[r2SCAN meta-GGA] low-density amorphous structure of InGaZnO₄ at 4.75 grams per cubic centimetre, O atom (neighbours Ga at 1.99 Å (which has 5 O), In at 2.01 Å (4 O), Zn at 2.02 Å (4 O); 2.78 Å from the defect) at interstitial H (charge -1; as H on metal; nearest metals Zn at 1.6 Å, In at 2.5 Å, Zn at 2.7 Å, Zn at 3.0 Å and In at 3.1 Å) (remark: such values missed their lab check; a learned potential made the glass; usually not the lowest form at this charge; includes a lasting rearrangement of the glass): NQCC C_Q for ¹⁷O = -3.56 MHz, EFG asymmetry parameter η = 0.79